Calculated properties

Compound & Symmetry & Functional & Result \\
\hline
Zn2EuGe2 & #129 & r²SCAN & N_5d(EF) of Eu in states/(eV·Eu atom) 0.16; N_4f(EF) of Eu in states/(eV·Eu atom) 0.49; N_3d(EF) of Zn in states/(eV·Zn atom) 0.011; N_4s(EF) of Ge in states/(eV·Ge atom) 0.039; N_4p(EF) of Ge in states/(eV·Ge atom) 0.30 \\
InMnNa2Se4 & #10 & r²SCAN & N_3d(EF) of Mn in states/(eV·Mn atom) 0.40; N_5s(EF) of In in states/(eV·In atom) 0.002; N_5p(EF) of In in states/(eV·In atom) 0.014; N_4p(EF) of Se in states/(eV·Se atom) 0.32 \\
Zn3Au & #59 & r²SCAN & N_5d(EF) of Au in states/(eV·Au atom) 0.051; N_3d(EF) of Zn in states/(eV·Zn atom) 0.005 \\
Cu2BaSb2 & #12 & r²SCAN & N_5d(EF) of Ba in states/(eV·Ba atom) 0.19; N_3d(EF) of Cu in states/(eV·Cu atom) 0.079; N_5s(EF) of Sb in states/(eV·Sb atom) 0.028; N_5p(EF) of Sb in states/(eV·Sb atom) 0.37 \\